Computed values

According to r²SCAN+rVV10, a (001) slab of SrAu₂SiTe₄ in I222 (2 Te termination above SrAu₂Si) has a surface energy of 0.23 J/m2.
According to HSE06, a (22-3) slab of Ca₂W₃O₈ in Cm (WO₂ (out of Ca₂W₃O₈) termination above Ca₂W₂O₆ (out of Ca₂W₃O₈) and Ca₂W₃O₈, from the bulk band edges) has an ionization potential of 4.66 eV.
According to r²SCAN+rVV10 with HSE06 band edges, Mo vacancy in 2H-MoS2 in P63/mmc has a transition level above valence band (-2/-3) of 1.45 eV and a transition level below conduction band (-2/-3) of 0.02 eV.
According to r²SCAN with HSE06 band edges, an Al-for-Mg substitution (Al_Mg) in corundum-type Mg₄Ta₂O₉ (site 4d at 1/3 2/3 0.31) (remark: further charges may be stable) has a unpaired electrons (charge +1) of 0.00 and a unpaired electrons (charge 0) of 1.